First-principles data

crystal & symmetry & functional & density ρ [g/cm3] & energy above the lowest-energy combination of other phases [meV atom⁻¹] & energy of cohesion [eV atom⁻¹] & DOS at EF [per eV per atom] \\
\hline
SrCu5P3 & Cmcm & r²SCAN & 6.11 & -5 & 3.92 & 0.35 \\